crystal; case; theory; remark; harmonic wavenumber [cm-1]
α-cristobalite SiO2(101) with 4.9 single silanols per nm²; band of the O-H stretch of hydrogen-bonded OH bonded to Si (one mode per cell) at the reacting site before the step Hf-O-H* + Ti(OMe)4 → Hf-O-Ti(OMe)3* + MeOH (earlier: HfCl4 binds at O-H and loses Cl as HCl, then H2O replaces the grafted group's Cl with OH, releasing HCl (three times)), 1.6 nm² cell; GGA-PBEsol; such values missed their lab check in r2SCAN+rVV10; 3110